HfSnTe₂ (P4mm, No. 99) by BEEF-vdW (remark: doubtful: the cell and its end members may not have kept one structure) => formation energy referenced to the P4/nmm phases of HfTe and SnTe 236.7 meV atom⁻¹